Simulation summary

RPBE run on ZnO (F4̄3m), +1.5% biaxial strain in the (001) plane, other dimensions held finished: E_strain = 4.228 meV per atom, average in-plane stress (σ_xx + σ_yy)/2 (tensile > 0) = 3.486 GPa
PBEsol run on hawleyite (CdS), +3.6% uniaxial strain along [111], other dimensions held finished: E_strain = 8.617 meV per atom, tension-positive uniaxial stress = 3.378 GPa